Computed values

Compound, Space group, Functional, Valence-band hole effective mass within the ab plane [m_e], Hole mass parallel to the c-axis [m_e]
BiO6Ra2Tl, I4/m, DFT-r2SCAN, 0.85, 1.1